DFT results

DFT-HSE06 run on O vacancy close to the o-HfO2(100)/a-SiO2 heterointerface, 0.3 Å into the orthorhombic HfO2 from interface 2, at a site bonded to 2 Hf + 1 Si (remark: one site in one model; this method missed its lab check) finished: 177Hf isotropic hyperfine interaction at the main spin-bearing atom, charge state -1 = -5.6 MHz
HSE06+D3(BJ) run on Se vacancy with added NH near the interface of amorphous HfO2 on monolayer WSe2, 1.6 Å into the monolayer WSe2 from interface 1 (remark: one site in one model; this method missed its lab check) finished: 177Hf isotropic hyperfine interaction at the main spin-bearing atom, charge state -1 = 184.5 MHz